{"compound": "fluorite-type Cl2Sr", "system": "+1% isotropic strain within the (001) plane", "method": "PBEsol", "mean electron effective mass [electron masses]": 0.38}
{"compound": "OPb2Se", "space_group": "P-4m2, tetragonal", "system": "same cell size and shape as Pb2OS", "method": "rVV10", "mean distance to the nearest neighbour [Å]": 2.739, "mean distance from the Se site to its 4 nearest neighbours [Å]": 2.739}
{"compound": "CoNiSi4", "space_group": "R-3m, rhombohedral", "system": "+1% isotropic strain within the (0001) plane", "method": "PBEsol", "density of states within about 0.2 eV of the Fermi level [states/eV per atom]": 0.184, "energy relative to the unstrained cell [meV/atom]": 2.908, "mean in-plane stress, positive in tension [GPa]": 3.586}
{"compound": "ordered MgSn0.5Si0.5O3", "space_group": "R3, rhombohedral", "method": "PBE0@PBE", "calculated band gap [eV]": 6.04}